Calculated properties

When Fe substituting for Al (FeAl) in ScAlN₂ [Pmc2₁, no. 26] (1 in every 8 substituted) is calculated with DD-RSH-CAM, the computed widest gap near the Fermi level is 3.028 eV, the computed gap between filled and empty levels is 3.028 eV, the net spin moment of the cell is 5 μB and the largest spin moment on one atom is 4.146 μB.
We ran HSE06 on the (110) surface of V8Co [I4/mmm] (12.3 Å film) and found that its density of states within about 0.2 eV of the Fermi level is 0.735 states/eV per atom.
When the (100) surface of β-WB [Cmcm] (7.9 Å film) is calculated with PBEsol, the density of states within about 0.2 eV of the Fermi level is 0.519 states/eV per atom.
When Y₃PtPd₂In₃ [P6̄2m, no. 189] is calculated with GAM, the density of states within about 0.2 eV of the Fermi level is 0.708 states/eV per atom.